Simulation summary

ZnTlGaSe$_{2}$Te$_{2}$ (C2, no. 5) | DFT (LDA) (remark: doubtful: the gap is so narrow that the bands may be inverted) | reciprocal of the direction-averaged inverse hole effective mass 0.111 m_e
In$_{3}$Se$_{4}$ (R$\bar{3}$m, no. 166), [1$\bar{1}$00] axis strained uniaxially by -3.6% | rVV10 | electronic DOS in a window of about ±0.2 eV centered on the Fermi energy 0.189 states/eV per atom | E(ε) − E(0) 7.312 meV per atom | applied uniaxial stress (σ > 0 for tension) -2.482 GPa
Co$_{2}$Ag$_{2}$Ru (I4mm, no. 107) | DFT (r2SCAN) (remark: doubtful: it relaxed to a cell whose proportions differ from the given one's by over 8%) | electronic DOS in a window of about ±0.2 eV centered on the Fermi energy 0.567 states/eV per atom | spin polarization around the Fermi energy -43.91 % | maximum atom-resolved spin moment 2.164 Bohr magnetons
SrCaS$_{2}$O$_{8}$ (R$\bar{3}$, no. 148), +1.6% [0001] uniaxial strain, lateral dimensions fixed | hybrid DFT (HSE06) | calculated E$_{g}$ (direct) 7.964 eV | reciprocal of the direction-averaged inverse hole effective mass 2.826 m_e | E(ε) − E(0) 0.310 meV per atom | applied uniaxial stress (σ > 0 for tension) 0.975 GPa
tetragonal SrTiO3 (I4/mcm), -2% biaxial strain in the (001) plane | rigid-ion Morse (force field) (remark: doubtful) | E(ε) − E(0) 8.252 meV per atom | average in-plane stress (tensile positive) -5.652 GPa
ZrIr$_{7}$ (Fm$\bar{3}$m, no. 225) | DFT (PBEsol) | atomic volume 14.6 Å^3/atom
Sr2HfS4 (Pbam) | mBEEF | reciprocal of the direction-averaged inverse hole effective mass 0.699 m_e
Na$_{2}$AgTl$_{3}$S$_{6}$ (C2/m, no. 12), (001) biaxial strain, ε = +1.5% | PET-MAD-S 1.6 (machine-learned potential) | E(ε) − E(0) 3.167 meV per atom | average in-plane stress (tensile positive) 1.510 GPa